Simulation summary

At the DFT-r2SCAN level, a Ga atom (bonded to 4 O; 3.96 Å from the defect) at interstitial H (charge -1; as H on metal; nearest metals In at 1.7 Å, Ga at 2.7 Å, Zn at 3.0 Å, Zn at 3.3 Å and Ga at 3.5 Å) in low-density a-InGaZnO4 (ρ = 5.24 g/cm³) (remark: not checked against measurements; a learned potential made the glass; usually not the lowest form at this charge; without the cell's charged background, about 0.2 eV higher per unit of positive charge; with the core hole its sign may differ) shows a Ga 1s BE shift (initial state only) vs. mean Ga BE of the defect-free film of 0.32 eV and a Ga 1s binding energy shift in the initial-state approximation, relative to the same atom without the defect of 0.12 eV.